Computed values

a Sc6SiSn2(10-10) slab in P-62m, hexagonal (6.6 Å thick layer) was studied in GGA-PBEsol, where its γ_surf equals 1.4 J/m^2.